Simulation summary

Crystal	Space group	Case	Functional	Surface energy [J/m2]	experiment
(111) Au surface	-	11.8 Å film	DFT-PBEsol	0.95	Au (Fm-3m): mean surface energy 1.35 J/m²
(110) cubic GeNiSi surface	F-43m, cubic	5.9 Å film	DFT-PBE	1.00	-